DFT results

DFT (LDA) run on GaAl2As2Sb (P3m1) (remark: without LO-TO splitting) finished: highest-frequency Γ mode without LO–TO splitting = 370 1/cm